Relaxed structures from a DFT study of the asymmetric 27.8° grain boundary (2 -8 7)/(-10 4 1) (Σ13) in fcc Cu

They can include metastable forms and reference structures, such as a clean host or a free molecule. Learned potentials proposed many of the starting structures, and made any amorphous part.

A form of the boundary (Cu187), relaxed in r2SCAN:
187
Lattice="6.6894 0 0.0021 -2.8669 10.3368 -0.0039 -2.4776 -3.8499 31.273" pbc="T T T"
Cu 1.911 5.168 0
Cu 3.347 3.096 0.186
Cu 4.785 1.015 0.365
Cu 3.338 9.278 0.457
Cu -1.917 7.198 0.653
Cu -0.472 5.124 0.819
Cu 0.958 3.054 1.016
Cu 2.393 0.978 1.187
Cu 0.942 9.237 1.275
Cu 2.39 7.155 1.473
Cu 3.821 5.088 1.667
Cu 5.261 2.998 1.823
Cu -0.001 0.937 2.031
Cu -1.456 9.192 2.097
Cu 0.006 7.112 2.279
Cu 1.438 5.044 2.519
Cu 2.871 2.982 2.652
Cu 4.299 0.882 2.861
Cu 2.831 9.153 2.907
Cu 4.309 7.069 3.159
Cu -0.945 4.978 3.271
Cu 0.48 2.937 3.505
Cu 1.926 0.859 3.649
Cu 0.427 9.113 3.711
Cu 1.947 7.015 3.967
Cu 3.33 4.996 4.185
Cu 4.757 2.844 4.287
Cu -2.014 9.104 4.526
Cu -0.508 0.821 4.562
Cu -0.418 6.927 4.726
Cu 2.402 2.866 5.095
Cu 1.014 4.955 5.109
Cu 2.268 8.993 5.308
Cu 3.862 0.762 5.508
Cu -1.47 4.816 5.64
Cu 4.036 7.107 5.815
Cu -0.003 2.914 5.943
Cu -0.201 8.91 6.045
Cu 1.459 0.732 6.057
Cu 1.703 6.871 6.52
Cu 4.248 2.894 6.758
Cu -2.814 9.448 6.989
Cu -0.575 6.287 7.166
Cu 1.884 2.534 7.444
Cu 3.681 5.297 7.498
Cu 1.498 9.089 7.632
Cu -0.56 1.468 7.72
Cu 1.311 4.809 7.952
Cu 3.728 1.005 8.224
Cu -0.986 8.398 8.19
Cu -0.976 3.999 8.401
Cu 3.328 7.579 8.418
Cu 1.399 0.387 8.754
Cu 0.933 7.048 8.975
Cu 3.34 3.397 9.106
Cu -0.935 -0.337 9.339
Cu -1.498 6.294 9.443
Cu 0.877 2.729 9.596
Cu 3.331 -0.92 9.852
Cu 2.804 5.663 9.903
Cu -1.468 2.02 10.039
Cu -1.957 8.694 10.346
Cu 0.426 5.02 10.376
Cu 2.831 1.397 10.582
Cu 2.361 8.018 10.775
Cu -1.932 4.34 10.898
Cu 0.465 0.721 11.105
Cu -0.046 7.363 11.255
Cu 2.348 3.705 11.413
Cu 4.765 0.057 11.611
Cu -2.44 6.678 11.748
Cu -0.038 3.038 11.908
Cu 2.362 -0.607 12.116
Cu 1.86 6.032 12.232
Cu 4.273 2.378 12.401
Cu -0.037 -1.284 12.604
Cu -0.517 5.372 12.725
Cu 1.887 1.725 12.917
Cu 1.393 8.384 13.072
Cu 3.781 4.708 13.226
Cu -0.502 1.061 13.418
Cu -1.001 7.717 13.565
Cu 1.391 4.053 13.73
Cu 3.796 0.398 13.916
Cu -3.39 7.054 14.06
Cu -0.994 3.393 14.229
Cu 1.402 -0.267 14.413
Cu 0.911 6.395 14.551
Cu 3.312 2.732 14.727
Cu -0.993 -0.935 14.9
Cu -1.479 5.729 15.043
Cu 0.923 2.071 15.229
Cu 3.306 -1.599 15.389
Cu 2.82 5.067 15.543
Cu -1.465 1.41 15.73
Cu -1.952 8.076 15.884
Cu 0.431 4.407 16.043
Cu 2.834 0.748 16.229
Cu 2.348 7.412 16.373
Cu -1.957 3.746 16.545
Cu 0.443 0.083 16.722
Cu -0.048 6.745 16.859
Cu 2.349 3.085 17.044
Cu 4.745 -0.576 17.213
Cu -2.442 6.08 17.357
Cu -0.036 2.424 17.542
Cu 2.355 -1.24 17.708
Cu 1.856 5.417 17.855
Cu -2.426 1.769 18.047
Cu -0.039 -1.907 18.2
Cu -0.532 4.752 18.356
Cu 1.872 1.106 18.547
Cu 1.392 7.762 18.668
Cu -2.918 4.1 18.872
Cu -0.506 0.445 19.041
Cu -1.007 7.085 19.157
Cu 1.393 3.439 19.364
Cu 3.795 -0.201 19.525
Cu -3.41 6.421 19.661
Cu -0.993 2.772 19.859
Cu 1.401 -0.886 20.018
Cu 0.89 5.757 20.168
Cu 3.287 2.138 20.374
Cu -1.006 -1.54 20.498
Cu -1.477 5.08 20.69
Cu 3.312 -2.216 20.926
Cu 0.928 1.458 20.897
Cu 2.823 4.458 21.234
Cu -1.45 0.815 21.37
Cu -1.976 7.397 21.421
Cu 0.478 3.749 21.676
Cu 2.852 0.184 21.83
Cu 2.29 6.815 21.934
Cu -1.986 3.081 22.166
Cu 0.422 -0.57 22.298
Cu -0.045 6.091 22.518
Cu -1.973 -1.101 22.854
Cu 2.33 2.479 22.871
Cu -2.373 5.472 23.049
Cu 2.34 -1.92 23.083
Cu 0.044 1.668 23.321
Cu -0.143 -2.612 23.641
Cu 1.914 5.009 23.553
Cu -2.326 1.181 23.774
Cu -0.529 3.944 23.828
Cu 1.93 0.19 24.107
Cu 4.169 -2.971 24.284
Cu -2.893 3.583 24.514
Cu -0.348 -0.393 24.753
Cu 1.556 -2.432 25.227
Cu -0.104 5.746 25.216
Cu 1.358 3.564 25.33
Cu -2.682 -0.629 25.458
Cu 2.825 1.662 25.633
Cu -2.507 5.715 25.765
Cu -0.913 -2.515 25.964
Cu 0.341 1.522 26.164
Cu -1.047 3.611 26.178
Cu 1.773 -0.449 26.547
Cu 3.368 -2.626 26.747
Cu 1.862 5.656 26.71
Cu -3.402 3.634 26.985
Cu -1.975 1.482 27.087
Cu -0.592 -0.537 27.305
Cu 0.928 -2.635 27.562
Cu -0.571 5.618 27.624
Cu 0.875 3.54 27.768
Cu 2.3 1.5 28.002
Cu -2.954 -0.592 28.114
Cu -1.476 -2.675 28.365
Cu -2.944 5.596 28.412
Cu -1.517 3.496 28.62
Cu -0.084 1.434 28.754
Cu 1.349 -0.634 28.994
Cu 2.81 -2.714 29.176
Cu 1.356 5.541 29.241
Cu -3.906 3.48 29.45
Cu -2.466 1.39 29.605
Cu -1.036 -0.677 29.799
Cu 0.413 -2.759 29.998
Cu -1.039 5.499 30.086
Cu 0.397 3.424 30.257
Cu 1.827 1.354 30.454
Cu 3.272 -0.72 30.62
Cu -1.983 -2.8 30.815
Cu -3.43 5.462 30.908
Cu -1.993 3.381 31.086

A form of the boundary (Cu192), relaxed in r2SCAN:
192
Lattice="6.6894 0 0.0039 -2.8669 10.3368 -0.0038 -0.753 0.3809 32.0848" pbc="T T T"
Cu -2.145 9.302 0.084
Cu -0.717 7.229 0.216
Cu 0.718 5.145 0.398
Cu 2.15 3.069 0.63
Cu 3.582 0.995 0.738
Cu 2.152 9.253 0.912
Cu 3.583 7.183 1.039
Cu 5.013 5.097 1.236
Cu -0.236 3.017 1.436
Cu 1.192 0.954 1.565
Cu 1.193 7.14 1.837
Cu -0.23 9.216 1.757
Cu 2.624 5.053 2.073
Cu 4.061 2.982 2.28
Cu 5.484 0.897 2.389
Cu 4.072 9.168 2.565
Cu -1.21 7.094 2.681
Cu 0.241 5 2.855
Cu 3.092 0.878 3.21
Cu 1.683 2.942 3.153
Cu 1.679 9.133 3.43
Cu 3.082 7.05 3.489
Cu 4.534 4.973 3.717
Cu -0.704 2.87 3.908
Cu 0.698 0.83 4.014
Cu 0.692 7.008 4.239
Cu -0.674 9.075 4.264
Cu 2.152 4.92 4.57
Cu 3.593 2.895 4.845
Cu 4.939 0.804 4.855
Cu 3.605 9.042 5.036
Cu -1.77 7.029 5.129
Cu -0.221 4.828 5.283
Cu 2.561 0.735 5.622
Cu 1.29 2.846 5.838
Cu 2.521 6.955 5.909
Cu 4.088 5.022 6.211
Cu 1.441 9.182 6.264
Cu 0.098 0.675 6.367
Cu 5.556 2.824 6.372
Cu 0.086 6.812 6.514
Cu -0.93 9.013 6.844
Cu 1.715 4.997 7.105
Cu 4.19 1.189 7.329
Cu 3.636 8.267 7.534
Cu -0.694 4.681 7.75
Cu 1.814 0.882 7.964
Cu 3.608 3.57 8.047
Cu 1.435 7.482 8.205
Cu 6.047 0.115 8.517
Cu 1.202 3.133 8.588
Cu -1.112 6.956 8.561
Cu 3.296 6.022 8.806
Cu 0.793 9.727 8.849
Cu 5.576 2.476 9.08
Cu -1.566 9.191 9.379
Cu 0.829 5.478 9.49
Cu 3.236 1.774 9.695
Cu 2.784 8.455 9.922
Cu 5.1 4.801 9.993
Cu 0.818 1.188 10.211
Cu 2.728 4.113 10.417
Cu 0.349 7.815 10.399
Cu 5.115 0.48 10.72
Cu -2.043 7.128 10.836
Cu 0.339 3.488 10.965
Cu -0.127 10.154 11.194
Cu 2.275 6.444 11.28
Cu 4.659 2.818 11.483
Cu -2.504 9.5 11.693
Cu -0.133 5.807 11.815
Cu 2.274 2.165 11.997
Cu 1.787 8.815 12.181
Cu 4.162 5.136 12.304
Cu -0.119 1.506 12.508
Cu -0.616 8.156 12.669
Cu 1.787 4.485 12.79
Cu 4.178 0.836 13.007
Cu 3.686 7.483 13.137
Cu -0.599 3.833 13.309
Cu 1.79 0.176 13.498
Cu 1.302 6.819 13.624
Cu 3.704 3.172 13.816
Cu 3.218 9.84 13.985
Cu -1.093 6.163 14.132
Cu 1.317 2.516 14.315
Cu 0.824 9.171 14.473
Cu 3.212 5.503 14.63
Cu 5.616 1.851 14.814
Cu -1.572 8.508 14.963
Cu 0.831 4.848 15.128
Cu 3.224 1.187 15.311
Cu 2.729 7.841 15.453
Cu 5.135 4.188 15.633
Cu 0.83 0.522 15.799
Cu 0.342 7.181 15.949
Cu 2.746 3.53 16.137
Cu 2.259 10.189 16.287
Cu -2.047 6.523 16.452
Cu 0.359 2.87 16.632
Cu -0.135 9.524 16.775
Cu 2.257 5.863 16.958
Cu 4.66 2.203 17.122
Cu -2.527 8.86 17.272
Cu -0.124 5.208 17.455
Cu 2.264 1.54 17.613
Cu 1.771 8.195 17.77
Cu 4.181 4.549 17.954
Cu -0.13 0.871 18.101
Cu -0.616 7.539 18.27
Cu 1.786 3.892 18.461
Cu 1.298 10.535 18.588
Cu 3.687 6.878 18.776
Cu -0.597 3.228 18.949
Cu -1.089 9.875 19.079
Cu 1.301 6.226 19.295
Cu 3.704 2.555 19.416
Cu 3.208 9.205 19.578
Cu -1.074 5.575 19.782
Cu 1.301 1.896 19.904
Cu 0.814 8.546 20.088
Cu 3.221 4.904 20.27
Cu 5.593 1.211 20.392
Cu -1.571 7.893 20.602
Cu 0.813 4.267 20.805
Cu 3.215 0.557 20.891
Cu 2.75 7.223 21.12
Cu 5.132 3.583 21.25
Cu -2.027 10.231 21.365
Cu 2.74 2.896 21.686
Cu 0.36 6.598 21.669
Cu 2.271 9.523 21.875
Cu -2.011 5.91 22.092
Cu 0.305 2.256 22.163
Cu -0.147 8.938 22.391
Cu 2.259 5.233 22.595
Cu 4.654 1.52 22.707
Cu -2.487 8.235 23.005
Cu 2.296 0.984 23.236
Cu -0.208 4.69 23.279
Cu 4.201 3.755 23.524
Cu 1.887 7.578 23.497
Cu -2.959 10.596 23.568
Cu 1.653 3.229 23.88
Cu -0.52 7.141 24.038
Cu 1.274 9.829 24.121
Cu 3.782 6.031 24.336
Cu -0.548 2.444 24.551
Cu -1.102 9.523 24.757
Cu 1.374 5.714 24.981
Cu 4.018 1.698 25.241
Cu 3.002 3.899 25.571
Cu -2.468 7.888 25.714
Cu 2.99 10.036 25.718
Cu 1.647 1.529 25.821
Cu -1 5.689 25.874
Cu 0.567 3.756 26.177
Cu 1.799 7.865 26.248
Cu 0.528 9.976 26.463
Cu 3.31 5.884 26.802
Cu -0.517 1.669 27.049
Cu 4.859 3.682 26.956
Cu -0.505 7.816 27.24
Cu -1.851 9.907 27.23
Cu 0.936 5.791 27.515
Cu 3.763 1.636 27.821
Cu 2.396 3.703 27.846
Cu 2.39 9.882 28.071
Cu 3.792 7.841 28.177
Cu -1.446 5.738 28.368
Cu 0.007 3.661 28.597
Cu 1.409 1.579 28.655
Cu 1.405 7.769 28.932
Cu -0.004 9.833 28.875
Cu 2.847 5.711 29.231
Cu 4.298 3.617 29.404
Cu -0.984 1.543 29.52
Cu -2.396 9.814 29.696
Cu -0.973 7.729 29.806
Cu 0.465 5.658 30.012
Cu 1.895 3.571 30.249
Cu 3.318 1.495 30.329
Cu 1.896 9.757 30.52
Cu 3.324 7.694 30.649
Cu -1.925 5.614 30.85
Cu -0.494 3.528 31.047
Cu 0.936 1.458 31.174
Cu -0.494 9.716 31.347
Cu 0.938 7.643 31.455
Cu 2.37 5.567 31.687
Cu 3.806 3.482 31.869
Cu 5.233 1.409 32.001
